Computed values

Calculations on orthorhombic CaLa₃Ru in Pmmm, no. 47 with r²SCAN yield a number of 5d electrons per lanthanum atom in filled states of 2.2, a band center ε_5d − EF of occupied La states of -1.48 eV, a number of 4f electrons per lanthanum atom in filled states of 0.2, a band center ε_4f − EF of occupied La states of -1.66 eV, a number of 4d electrons per ruthenium atom in filled states of 7.4 and a band center ε_4d − EF of occupied Ru states of -2.29 eV. With r²SCAN, we obtain for EuRuGa in P4/nmm a Js of 1.22 T and a spin polarization at the Fermi level of 52 %. Calculations on orthorhombic CuZn₅Zr₆ in Immm, no. 71 with r²SCAN yield a ⟨ε2^inter⟩ (800–2500 nm) of 30. With r²SCAN, we obtain for rhombohedral Au₂Sr₃ in R3̄, no. 148 a density of states at the Fermi energy including spin-orbit interaction of 0.56 per eV per atom. With r2SCAN+U shifted to the HSE06 gap, we obtain for monoclinic AgCrF₄ in P2₁/c, no. 14 a refractive index n for 589 nm light polarised at 13° to the c axis of 1.65, a RI at 589 nm (along b) of 1.67 and a refractive index for 589 nm light polarised at an angle of 21° to the a-axis of 1.73. With r²SCAN, we obtain for tetragonal CdCs₂F₆Sn in P4/mmm, no. 123 a formation energy from the elements of -2.65 eV atom⁻¹. With r²SCAN, we obtain for tetragonal ordered Sc₂Mg₀.₅Zn₂.₅ in P4/mmm, no. 123 a formation energy from the elements of -0.35 eV atom⁻¹. Calculations on C7H5AgN4 in P21/c with r2SCAN+rVV10 yield an avg. Bader vol. (Ag) of 20.9 Å³, an avg. Bader vol. (C) of 10.3 Å³, an avg. Bader vol. (N) of 11.7 Å³ and an avg. Bader vol. (H) of 6.2 Å³. With r²SCAN, we obtain for trigonal CuIrSn₂ in P3̄m1, no. 164 a resistivity–mean free path product along the worst axis of 19.4 ×10⁻¹⁶ Ω m². Calculations on orthorhombic B₂CoSc in Pnma, no. 62 with r²SCAN yield a spectral reflectance R(λ) at 450 nm of 46 %, a spectral reflectance R(λ) at 550 nm of 48 %, a spectral reflectance R(λ) at 633 nm of 47 % and a spectral reflectance R(λ) at 650 nm of 47 %. Calculations on Bi6TaO12 in R-3 with r²SCAN yield a lightness (L*) of 47, an a* value of -2, a b* coordinate in CIELAB colour space of -3 and a C*ab of 4. Calculations on monoclinic Cr₂FeNaO₈ in C2/m, no. 12 with r2SCAN+U yield a V/N of 13.4 Å^3/atom. Calculations on monoclinic C₆H₁₀S in C2/c, no. 15 with HSE06 yield a calculated band-gap energy of 4.72 eV. With r2SCAN+rVV10, we obtain for tetragonal AlF₄H₄N in P4₂/mbc, no. 135 an electron eff. mass (ab plane) of 0.53 m0 and an electron effective mass along c of 0.55 m0. With r²SCAN, we obtain for Sc2CoNiGa in Imm2 a plasma energy ħω_p of 3.50 eV, a r.m.s. Fermi speed of 3.46 ×10⁵ m/s, an interconnect figure of merit ρλ of 14.8 ×10⁻¹⁶ Ω m², a lowest Drude plasma frequency of 2.29 eV, a Drude plasma energy (maximum over directions) of 4.40 eV and a product of bulk resistivity and mean free path (ρ0λ) along the optimal axis of 10.0 ×10⁻¹⁶ Ω m². With r2SCAN+rVV10, we obtain for tetragonal GeInNaTe₄ in I4̄, no. 82 a convex hull distance ΔE_hull of 31 meV per atom, a cohesive energy of 2.97 eV atom⁻¹, a density ρ of 4.91 g/cc and a ΔEf with SOC of -0.417 eV atom⁻¹. With r2SCAN+rVV10, we obtain for monoclinic CoSe₂Te in P2₁/m, no. 11 a g(EF) of 0.48 per eV per atom. With r2SCAN+U+rVV10, we obtain for tetragonal Cl₁₂FeFr₄Sb in P4/mmm, no. 123 a magnetization M of 0.00 μB per atom. With r²SCAN, we obtain for tetragonal Al₂Pt₅Y in I4/mmm, no. 139 a small-sphere absorption in water over the 400–700 nm range of 11 μm²/μm³ and a small-sphere absorption in water over the 700–1350 nm range of 4.6 μm²/μm³. With r²SCAN, we obtain for cubic AlMn₂Zr in Fm3̄m, no. 225 a d ln M/d ln V of 1.02 and an inverse volume compressibility of 83.5 GPa. Calculations on La4YC10 in Fmmm with r²SCAN yield an avg. Bader vol. (La) of 20.3 Å³, an avg. Bader vol. (Y) of 15.1 Å³ and an avg. Bader vol. (C) of 15.2 Å³. With r2SCAN+rVV10, we obtain for Hf3ZrBi4 in Pmmn a formation energy from the elements of -0.29 eV atom⁻¹. With r2SCAN+rVV10, we obtain for triclinic C₁₂H₁₆Cl₂MnN₂O₃ in P1̄, no. 2 a zz component of the Mn electric-field-gradient tensor in its principal axis system of -3.40 ×10²¹ V/m², an asymmetry parameter of the electric field gradient at Mn of 0.30, a modulus of the manganese nuclear quadrupole coupling e²Qq/h of 27.1 MHz and a highest-frequency Mn NQR line of 7.99 MHz. With r2SCAN+rVV10, we obtain for trigonal CdCl₆KSb in P312, no. 149 an electron effective mass mn* (density of states) of 2.4 m0, a conduction-band effective DOS at room temperature of 9.1e+19 per cm³, a splitting between the lowest and second-lowest conduction bands of 0.23 eV, an effective mass of holes of 6.1 m0, a m*_DOS,h of 10 m0 and a VB effective density of states at room temperature of 8.2e+20 per cm³. With r²SCAN, we obtain for CaY2SnN in P4/mmm an ε2^inter(0.5 eV) of 13, an ε2^inter(0.75 eV) of 13, an ε2^inter(1 eV) of 13, an ε2^inter(1.25 eV) of 9.9, an ε2^inter(1.5 eV) of 8.9 and an ε2^inter(2 eV) of 8.7. Calculations on tetragonal GaPtY₂ in P4/mmm, no. 123 with r²SCAN yield a mean Bader effective charge QB of Y of 1.64 e, a mean Bader effective charge QB of Pt of -1.95 e and a mean Bader effective charge QB of Ga of -1.32 e. With r²SCAN, we obtain for tetragonal Ru₅Ti₄Zn in P4/mmm, no. 123 an avg. Bader vol. (Ti) of 9.0 Å³, an avg. Bader vol. (Ru) of 18.9 Å³ and an avg. Bader vol. (Zn) of 11.4 Å³. Calculations on tetragonal AgCa₂Sn₂ in P4/mbm, no. 127 with r²SCAN yield a lightness (L*) of 79, an a* value of 0.00, a b* coordinate in CIELAB colour space of 12 and a C*ab of 12. Calculations on tetragonal Au₂CaSc in P4/mmm, no. 123 with r²SCAN yield a width of the hyperbolic frequency range of 0.00 eV and a ⟨ε2^inter⟩ (800–2500 nm) of 23. Calculations on rhombohedral Bi₄Co₆O₁₉ in R3, no. 146 with r2SCAN+U yield a NN Co–O separation of 1.80 Å and a NN Bi–O separation of 2.37 Å. With r²SCAN, we obtain for monoclinic Ag₂Ba₃Si₂ in C2/m, no. 12 a lightness (L*) of 73, an a* value of -4, a b* coordinate in CIELAB colour space of 8 and a C*ab of 9. Calculations on trigonal Ba₃NbO₉Ti₂ in P3̄m1, no. 164 with r2SCAN+U yield a number of 5p electrons per barium atom in filled states of 5.9, a band center ε_5p − EF of occupied Ba states of -13.05 eV, a number of 3d electrons per titanium atom in filled states of 2.0, a band center ε_3d − EF of occupied Ti states of -4.94 eV, a number of 4d electrons per niobium atom in filled states of 2.6 and a band center ε_4d − EF of occupied Nb states of -6.08 eV.